Simulation summary

[RPBE] a 5-atom Au cluster on bare RuAl(110), lowest form found, unreacted with the surface (remark: the same calculation in r2SCAN+rVV10 missed its lab check; a larger cell may hold a lower, longer shape): ΔE for detaching one adatom to infinite separation on the surface = 0.05 eV
[HSE06] a-Y2O3/a-SiO2 interface with a nearby oxygen vacancy, 3.7 Å from interface 1 on the amorphous Y2O3 side, bonded to 3 Y atoms, EF at the valence-band top of amorphous Y2O3, relative to molecular O2 (remark: one site in one model; a lower structure may be missing; not checked against measurements): E_f (q = +2) = -1.53 eV
[HSE06] beta-gallium(III) oxide (C2/m), Zn_Ga-Li_i associate, lowest-energy structure taken separately for each charge (remark: the supercell may bias an open shell's anisotropy; not checked against measurements): ∂E^f/∂ε_biax, (001) plane, tensile ε > 0, q = +1, EF = VBM = -246 meV/%, ∂E_form/∂ε for [100] uniaxial loading with free lateral relaxation, tensile strain positive, charge +1, Fermi energy at the VBM = -142 meV/%
[harmonic transition-state theory on optB88-vdW//rev-vdW-DF2] splitting of surface-bound AlI3 into surface-bound AlI2 and I on the Al/Ir-terminated (110) face of IrAl already carrying 3.9 adsorbed aluminum atoms per square nanometer, surface cell area 1.02 nm² (remark: the same calculation in rev-vdW-DF2 missed its lab check on clean surfaces' barriers; may be too fast, as any rise to the separated fragments isn't counted): log₁₀ of the surface reaction probability per collision from the gas phase at 300 °C = 0.0
[rev-vdW-DF2] bare Au(111), ordered monolayer of the carboxylic acid C7HF5O2 (R-COOH → RCOO* + ½ H2, R = pentafluorophenyl), 3.92 molecules per nm², 2 per cell (remark: this kind of calculation missed its lab check; such tilts were far too large; without the herringbone reconstruction): average angle between the molecular tails and the surface normal = 11.5 degrees
[HSE06] near-interface C_O plus H in an a-HfO2/a-In3GaZn2O8 stack, a-In3GaZn2O8 side of interface 2, d = 6.4 Å (remark: one site in one model): net spin moment, q = +4 = 1 μ_B, highest Hirshfeld atomic spin density, on C, q = +4 = 0.43 μ_B
[PBE0-D3(BJ)//ωB97X-D3(BJ)] gas-phase dissociative electron attachment e⁻ + Cu(nacnac)(NH3) → Cu(NH3)⁻ (as loosely held pieces) + nacnac, nacnac: N,N'-dimethyl-2,4-pentanediiminato (remark: not checked against measurements): minimum energy thermochemically required for the reaction at 0 K = 2.80 eV
[rev-vdW-DF2] uncovered (110) surface of TiO2 with the rutile structure, ordered monolayer of the phosphonic acid C6H6F9O3P (R-PO(OH)2 → RPO3H* + H*, R = 1H,1H,2H,2H-perfluorohexyl, H* on a surface anion), coverage 2.61 molecules nm⁻², 1 per surface cell (remark: this kind of calculation missed its lab check; sensitive to the slab's thickness): monolayer thickness (top atom of the uncoated surface to top atom of the molecules, excluding H) = 7.1 angstrom
[HSE06 band edges on the r²SCAN+rVV10 line-up] a shorted capacitor of polar (Pca21) Hf0.5Zr0.5O2 (001) between Ti-ended TiN(111) electrodes, 8 cation planes thick, ordered alloy, rock-salt TiN strained to fit the film, abrupt single-domain model, polarization counted from cubic fluorite, with La in place of all the outermost cations and 1/2 O removed for each outermost cation at its top interface, polarized toward the top interface (remark: this method missed its lab check; sensitive to spin): electron barrier height for polarization directed away from the interface = 1.33 eV, n-type SBH (polarization into the interface) = 1.39 eV, depth of the valence-band maximum below the electrode Fermi level (P away from the interface) = 4.43 eV, depth of the valence-band maximum below the electrode Fermi level (P toward the interface) = 4.37 eV
[LAK on r²SCAN geometries] a-InGaZnO (In:Ga:Zn = 1:2:1), Ga atom (neighbours O at 1.83, 1.84, 1.87 and 1.92 Å; nearest metal In at 3.09 Å; 3.19 Å from the defect) at an O vacancy (charge +2; the missing O was bonded to 1 In, 2 Ga and 1 Zn; nearest metals In at 2.2 Å, Ga at 2.3 Å, Ga at 2.3 Å, Zn at 2.4 Å and Ga at 3.2 Å) (remark: such values missed their lab check; a learned potential made the glass; includes a lasting rearrangement of the glass; the sign means little, as η is near 1): ⁷¹Ga C_Q = -15.1 MHz, η (EFG) = 0.99
[r²SCAN on r²SCAN+rVV10 geometries] β-Si3N4(0001) surface with 6.0 NH2 and 6.0 NH groups per nm², C atom (in a molecule with no bond to the surface; bonded to 3 H and N; one of 10 alike) of intact adsorbed Ta(NMe2)5, surface concentration Γ = 0.67 nm⁻²: initial-state Bader charge of C (no core hole) = 0.36 e, C Bader charge (core-hole state, incl. hole charge) = -0.75 e, ΔN_Bader of the adsorbate (core-hole state minus ground state, overestimates charge transfer) = 0.04, range (max − min) of C 1s shifts over like atoms in the initial-state approximation = 0.26 eV
[rev-vdW-DF2] I abstraction from adsorbed SiIOC(CH3)(CHC(CH3)(O)) to give adsorbed SiOC(CH3)(CHC(CH3)(O)) and adsorbed I on the Sc/Si-terminated ScSi(010) surface (axes c < a < b) (remark: not checked against measurements): reaction energy relative to isolated adsorbed species, without coadsorbate interactions = -0.90 eV
[r²SCAN] cubic W (tungsten) (Pm-3n), Ir diffusing by the vacancy mechanism, substitutional on the W site, paired with V_W (remark: this method missed its lab check on differences between solutes): diffusion activation energy at the equilibrium vacancy concentration = 7.01 eV, activation energy of diffusion at a fixed vacancy concentration = 3.25 eV
[RPBE on r²SCAN geometries] hexagonal WC (tungsten carbide) (P-6m2), In diffusing by the vacancy mechanism, substitutional on the W site, paired with V_W (remark: the same calculation in r2SCAN missed its lab check): activation energy of diffusion at a fixed vacancy concentration = 3.16 eV
[r²SCAN] a-InGaZnO (In:Ga:Zn = 10:1:1), O atom (bonded to 3 In and 1 Zn; 3.85 Å from the defect) at interstitial H (charge -1; as H on metal; nearest metals In at 1.7 Å, In at 2.0 Å, In at 3.1 Å, In at 3.5 Å and Ga at 3.7 Å) (remark: not checked against measurements; a learned potential made the glass; usually not the lowest form at this charge; without the cell's charged background, about 0.2 eV higher per unit of positive charge; with the core hole its sign may differ): O 1s binding energy shift in the initial-state approximation, relative to the O mean in the pristine film = 0.28 eV, initial-state oxygen 1s core-electron binding energy minus that of the same atom without the defect = -0.02 eV
[HSE06 (partly with r²SCAN force constants) + T-matrix] GaAs (gallium(III) arsenide), W_i, neutral charge state (remark: not checked against measurements; from a small supercell, whose images affect the defect strongly): ν_res, lowest resonant scattering frequency of phonons, sharp or broad, from phase shifts = 1.9 THz